Calculated properties

When the gas-phase dissociative electron attachment e⁻ + SiMe3(OPh) → SiMe3⁻ + OPh is calculated with PBE0-D3(BJ)//ωB97X-D3(BJ) (remark: not checked against measurements), the thermodynamic threshold energy at 0 K is 3.38 eV.

We ran LAK on r2SCAN geometries on a Zn atom (bonded to 4 O at 1.88 to 2.06 Å) in underdense amorphous InGaZnO4 of density 5.53 g/cm³ (defect-free, melt-quenched sample 4) (remark: such values missed their lab check; a learned potential made the glass) and found that its ⁶⁷Zn NMR quadrupolar coupling parameter C_Q is -26.7 MHz.

We ran ωB97X-D3(BJ) on the transition state of the gas-phase ligand exchange MoF6 + AlH(CH3)2 → MoHF5 + Al(CH3)2F (singlet path, step 2 of 2) and found that its absolute value of the imaginary frequency is 90 1/cm and its Hirshfeld fragment charge (first reactant) is -0.23 e.

When O at the Σ11 (113)[1-10] symmetric tilt grain boundary of fcc Ir (A = 0.86 nm² per solute) is calculated with r²SCAN (remark: only its sign was checked against measurements), the free-surface minus interface segregation energy per solute atom (Rice-Wang, negative = embrittling), with the solute at its as-cleaved surface site is -2.33 eV and the segregation-induced change in ideal work of fracture per unit area, solute staying at its as-cleaved site is -0.44 J/m².

We ran r²SCAN on a Mg–C defect pair (Mg_Si–C_i) in 4H-SiC (4H polytype, charge -2, Cs symmetry, local vibrational mode: the 2nd highest of 3, mainly a stretch of Si-C) (remark: may lie within the host's longitudinal optical band) and found that its fraction of the mode's kinetic energy on one C atom 1.33 Å from the defect C atom is 0.28, its fraction of the mode's kinetic energy localized on the defect's C atom is 0.25, its fraction of the mode's kinetic energy on a nearby C atom (larger contribution of 2 such atoms) is 0.11, its mode kinetic energy fraction on the smaller contributor of 2 nearby C atoms is 0.10, its fraction of the mode's kinetic energy on a nearby Si atom is 0.06 and its mode KE fraction on one Si (1.77 Å from defect C) is 0.05.

When the loss of one Cl atom from adsorbed SiHCl3 to the Cu(111) surface, leaving SiHCl2* and Cl* is calculated with harmonic transition-state theory on optB88-vdW//rev-vdW-DF2 (remark: the same calculation in rev-vdW-DF2 missed its lab check on barriers), the log10 of the rate constant of the forward reaction in s⁻¹ at 200 °C is 4.7, the log10 of the rate constant of the forward reaction in s⁻¹ at 300 °C is 6.1, the log10 of the rate constant of the forward reaction in s⁻¹ at 400 °C is 7.1, the log10(k_rev/s⁻¹) at 300 °C, per site at unit coverages is 2.4 and the log10 of the reaction probability per incident gas molecule at 300 °C is -5.9.

When a ligand-exchange intermediate for RhCl(PF3)2(g) + BH3(g) → RhH(PF3)2(g) + BH2Cl(g) (S = 0, new bonds formed and old bonds not yet broken) is calculated with ωB97M-V//ωB97X-D3(BJ) (remark: not checked against measurements), the enthalpy at 298 K with respect to the infinitely separated reactants is -171.1 kJ/mol.

When the gas-phase EI fragmentation pathway AlClI + e⁻ → AlI + Cl⁺ + 2e⁻ is calculated with B2GP-PLYP-D3(BJ)//ωB97X-D3(BJ) (remark: not checked against measurements), the thermodynamic threshold energy at 0 K is 15.95 eV.

When an O atom (bonded to 2 Ga and 1 Zn; 3.24 Å from the defect) at interstitial H (charge -1; as H on metal; nearest metals Ga at 1.6 Å, Zn at 1.8 Å, Ga at 2.9 Å, Ga at 3.2 Å and Zn at 3.2 Å) in amorphous Ga-Zn-O with Ga:Zn = 2:1 is calculated with HSE06 on r2SCAN geometries (remark: such values missed their lab check; a learned potential made the glass; usually not the lowest form at this charge; includes a lasting rearrangement of the glass), the ¹⁷O QCC (C_Q) is 5.13 MHz.

We ran DD-PBE0 on r2SCAN geometries on an extra Na atom in amorphous SiO2 of low density (charge +1, mean over cells) (remark: not checked against measurements; the glass is a bond-switching model) and found that its energy barrier to migrate 10 Å from the most stable site is 0.41 eV.

When (1-ethyl-1,4-cyclohexadiene)(ethylbenzene)ruthenium adsorbed on a full inhibitor layer of acetylacetone (enol) (bound by Hacac + NH2* → C5H7O2* + NH3; 3.4 per nm²) on NH2/NH-terminated amorphous Si3N4 (4.3 NH2/nm², 4.3 NH/nm²) (1.16 nm² surface unit cell) is calculated with transition-state theory on r2SCAN+rVV10 (remark: not checked against measurements; crowded by its periodic images; one patch of a glass that a learned potential made; the slab has a lower form; with estimated vibrations), the Arrhenius activation energy of molecular desorption at 250 °C is 0.78 eV, the base-10 logarithm of the Arrhenius A factor for non-dissociative desorption in s⁻¹ at 250 °C is 19.1, the log10 of the rate coefficient for molecular desorption in s⁻¹ at 150 °C is 9.8, the log10 of the rate coefficient for molecular desorption in s⁻¹ at 250 °C is 11.6 and the log10 of the rate coefficient for molecular desorption in s⁻¹ at 350 °C is 12.7.

When the reaction O-H* + RuCpEt(CO)2 → O-RuEt(CO)2* + CpH (RuCpEt(CO)2 = dicarbonyl(cyclopentadienyl)(ethyl)ruthenium) on TiN(111), with a full layer of O in the places of the next N, and H on one O in three (0.93 nm² cell) is calculated with RPBE//r2SCAN+rVV10 (remark: r2SCAN+rVV10 missed its lab check on barriers; from a constrained structure, not a true saddle), the activation barrier from the adsorbed state is 1.70 eV and the ΔETS (vs. separated reactants) is 1.93 eV.

We ran r2SCAN+rVV10//rev-vdW-DF2 on BHN(CH3)2(ads) → N(CH3)2(ads) + BH(ads) on Mo(110) (remark: the same calculation in rev-vdW-DF2 missed its lab check) and found that its intrinsic activation energy of the surface step, from the adsorbed reactant is 1.40 eV.

When an isolated pair of neutral Cl and Ga atoms (lowest electronic state found, relative to the separate atoms) is calculated with scalar-relativistic CCSD(T) (remark: not checked against measurements), the interatomic potential energy U(r) at r = 0.2 Å is 9909.3 eV, the interatomic potential energy U(r) at r = 0.25 Å is 6140.9 eV, the interatomic potential energy U(r) at r = 0.3 Å is 3956.0 eV, the interatomic potential energy U(r) at r = 0.35 Å is 2669.4 eV, the interatomic potential energy U(r) at r = 0.4 Å is 1883.5 eV and the interatomic potential energy U(r) at r = 0.45 Å is 1379.5 eV.

When the gas-phase reaction GeH3(NiPr2) → GeH4 + iPrN=CMe2 is calculated with ωB97M(2)//PBE0-D3(BJ) (remark: not checked against measurements), the one-step activation enthalpy at 298 K is 302.0 kJ/mol.

We ran HSE06 on oxygen vacancy near the a-SiO2/a-InGaZnO4 interface (model 2) (1.3 Å into the amorphous InGaZnO4 from interface 2, total charge +1, reaction: H in the O vacancy → the vacancy + H on a nearby anion) (remark: one path at one site in one model; not checked against measurements) and found that its ETS − EIS is 0.98 eV.